r2SCAN+rVV10 gives a free-standing (101) film of 8 cation layers cut from polar orthorhombic (Pca21) Hf0.5Zr0.5O2 (polar axis c, Hf and Zr in alternate planes, at +3% biaxial strain, with 1 × (OH⁻ added on the positive face and H⁺ added on the negative face) per 39 Å² cell) (remark: not checked against measurements) an effective coordination number in cation layer 1, counted from the positively polarized surface of 5.6, an effective coordination number in cation layer 2, counted from the positively polarized surface of 6.1, an effective coordination number in cation layer 3, counted from the positively polarized surface of 6.7, an effective coordination number in cation layer 4, counted from the positively polarized surface of 6.6, an effective coordination number in cation layer 5, counted from the positively polarized surface of 6.6 and an effective coordination number in cation layer 6, counted from the positively polarized surface of 6.5.
r2SCAN+rVV10 predicts that a freestanding nanosheet of polar Pmn2_1-phase HfO2 with (101) faces and 8 cation layers (indexed using lattice constants 3.4 × 5.1 × 3.8 Å, uncoated, each face named for its polarity prior to relaxation) (remark: not checked against measurements; the film left that phase as it relaxed, and what it became depends on the search) has an effective coordination number in cation layer 1, counted from the positively polarized surface of 4.8, an effective coordination number in cation layer 2, counted from the positively polarized surface of 5.9, an effective coordination number in cation layer 3, counted from the positively polarized surface of 6.4, an effective coordination number in cation layer 4, counted from the positively polarized surface of 6.6, an effective coordination number in cation layer 5, counted from the positively polarized surface of 6.8 and an effective coordination number in cation layer 6, counted from the positively polarized surface of 6.8.
r2SCAN+rVV10 predicts that a free-standing (100) film of 6 cation layers cut from polar orthorhombic (Pca21) ZrO2 (polar axis c, at -3% biaxial strain, bare) (remark: not checked against measurements) has an effective coordination number (ECoN) of cation layer 1, counted from the surface (average of the two surfaces) of 4.8, an effective coordination number (ECoN) of cation layer 2, counted from the surface (average of the two surfaces) of 6.3 and an effective coordination number (ECoN) of cation layer 3, counted from the surface (average of the two surfaces) of 6.6.